Calculated properties

Formula & Space group & System & measured & Method & ΔEf [eV/atom] \\
\hline
Na2La4Cd2O9 & R-3m & - & - & r²SCAN & -2.7 \\
double perovskite Ba2YIrO6 & - & - & - & r²SCAN & -2.6 \\
Ce3Ni2B2N3 & I4/mmm & no spin & - & r²SCAN & -1.2 \\
Na7Cu4As4 & Pm & - & - & r²SCAN & -0.4 \\
t-HfO2 & - & no spin & HfO2 (monoclinic, P21/c): formation enthalpy = -1144.7 kJ/mol (298 K) & r²SCAN & -3.8 \\
CsLuO2 & I-42d & - & - & r²SCANh & -2.8 \\
NaLiCrO4 & Cmcm & - & - & r²SCAN & -2.1 \\
CsV(SO4)2 & P-3 & - & - & r²SCAN+U & -2.0 \\